DFT results

1. Sr₃TeSe₂ [Immm]: r²SCAN+rVV10 valence-band separation Ev1 − Ev2 0.07 eV
2. C₁₃H₁₇BCl₂N₂ [Cc]: r²SCAN+rVV10 valence-band separation Ev1 − Ev2 0.00 eV
3. Rb₂PoBr₆ [I4/m]: r²SCAN+rVV10 valence-band separation Ev1 − Ev2 0.19 eV
4. RbHgSe [Pmm2]: r²SCAN+rVV10 valence-band separation Ev1 − Ev2 0.00 eV
5. C₆H₅FN₂O₂ [P2₁/c]: r²SCAN+rVV10 valence-band separation Ev1 − Ev2 0.00 eV
6. KLu(SO₄)₂ [R3̄]: DFT (r2SCAN) valence-band separation Ev1 − Ev2 0.00 eV
7. Pb₂V₂O₇ [P2₁/c]: DFT (r2SCAN) valence-band separation Ev1 − Ev2 0.00 eV
8. NaBC₄N₄ [Fd3̄m]: DFT (r2SCAN) valence-band separation Ev1 − Ev2 0.00 eV
9. Sr2InRhO5 [Cmc21]: DFT (r2SCAN) valence-band separation Ev1 − Ev2 0.00 eV
10. BaPdV₂O₈ [P3̄]: DFT (r2SCAN) valence-band separation Ev1 − Ev2 0.10 eV
11. RbNa₂B₆O₁₀Cl [P2₁2₁2₁]: DFT (r2SCAN) valence-band separation Ev1 − Ev2 0.00 eV
12. Rb₂Th₂S₅ [Cmce]: r²SCAN+rVV10 valence-band separation Ev1 − Ev2 0.00 eV